Computed values

formula & symmetry & case & functional & remark & result \\
\hline
gaseous ZnEt2(PMe3) & - & name: diethyl(trimethylphosphine)zinc & ωB97M-V//ωB97X-D3(BJ) & not checked against measurements; the ion is at best metastable; a dipole-bound anion wouldn't show in this basis & EA_ad (anion is a loosely bound fragment complex) -0.59 eV \\
gaseous Zn(acac)2(NCMe) & - & NCMe: acetonitrile, acac: acetylacetonato & PBE0-D3(BJ) & - & shortest Zn-O distance, centre to ligand 1.932 Å; maximum Zn-O distance between the central atom and its ligands 1.950 Å; Zn-N bond length (central atom to ligand) 4.992 Å; IAO partial charge of the central Zn atom 1.53 e; Q$_{Bader}$ of the central Zn 1.38 e \\
InGaZnO$_{4}$ in the amorphous state & - & Ga atom (bonded to 4 O; 3.94 Å from the defect) at an O vacancy holding one H (charge +1; as H on metal; the missing O was bonded to 1 In and 3 Zn; nearest metals Zn at 1.8 Å, Zn at 2.0 Å, In at 2.2 Å, Zn at 2.6 Å and Ga at 3.3 Å) & DFT (r2SCAN) & not checked against measurements; a learned potential made the glass; without the cell's charged background, about 0.2 eV higher per unit of positive charge; with the core hole its sign may differ & initial-state contribution to the Ga 1s binding energy shift from the average over Ga atoms in the defect-free film -0.51 eV; initial-state ΔBE(Ga 1s) vs. the same atom without the defect 0.04 eV \\
F_O defect in a-In-Ga-Zn-O with a cation ratio of In:Ga:Zn = 4:2:3 & - & mean of the values at the individual sites & hybrid DFT (HSE06) & a learned potential made the glass; not checked against measurements & energy change on filling the oxygen vacancy from ½F$_{2}$ (charge 0 before and +1 after, Fermi level at the conduction band edge, negative if favourable) -4.50 eV \\
otherwise clean AlN(11-20) & - & reaction NH2* → NH* + H* (decomposition of an adsorbed fragment; the group's H moves to a surface N atom that is three or more bonds from its site, and its N atom bonds to a surface Al atom that is two bonds from its site) at two bonded surface atoms (Al-NH2 and N-H), simulation cell of area 1.07 nm² & r2SCAN+rVV10 & its k-points omit Γ, so the gap may be too wide & E$_{HOMO}$ − E$_{vac}$ of the slab before the reaction step -5.20 eV; lowest unoccupied orbital energy of the unreacted slab on the vacuum scale -2.28 eV \\
m-HfO$_{2}$ & - & Si$_\text{Hf}$-O$_\text{i}$ associate, charge -1, spin 1/2, about C1 symmetry, nucleus: Si with 4 O at 1.63 to 1.66 Å, part of the defect, 3.09 Å from the atom with the most spin & DD-PBE0 on HSE06 geometries & this charge is never the stable one; the isotropic part lacks core polarization & ²⁹Si isotropic hyperfine coupling constant 6.16 MHz; anisotropic HF interaction constant b for ²⁹Si (defined by A∥ = a + 2b) -2.34 MHz \\
an isolated pair of neutral Ne and Xe atoms & - & lowest electronic state found, classical scattering by the repulsive part of the potential, Xe striking Ne at rest, by laboratory energy & scalar-relativistic r2SCAN & this method missed its lab check on noble gases' repulsion below 80 eV & nuclear stopping cross-section S$_{n}$(E) at E = 751 eV 627 eV Å²; nuclear stopping cross-section S$_{n}$(E) at E = 2252 eV 1120 eV Å²; nuclear stopping cross-section S$_{n}$(E) at E = 7506 eV 1840 eV Å²; nuclear stopping cross-section S$_{n}$(E) at E = 22519 eV 2570 eV Å² \\
ScF$_{3}$(s) & Pm-3m & etch reaction ScF3(s) + 2 H(Me2amd)(g) → ScF(Me2amd)2(g) + 2 HF(g) (Me2amd = N,N'-dimethylacetamidinate) & r2SCAN+rVV10 & - & overall reaction energy, normalized per atom removed 4.18 eV \\